Calculated properties

4H-SiC/SiO<sub>2</sub> heterostructure formed on the polar faces, C atom (bonded to 1 C at 1.51 Å and 3 Si at 1.94 to 1.98 Å; 1.6 Å from the defect's centre; 6.3 Å into the 4H-SiC from the interface at the Si face (0001) of 4H-SiC) at a Si vacancy (charge +2; 5.8 Å into the 4H-SiC from the interface at the Si face (0001) of 4H-SiC) in a stack; HSE (remark: one small model of the interface; atoms move off their sites); intrinsic-atomic-orbital (IAO) charge of C (ground state) -0.72 e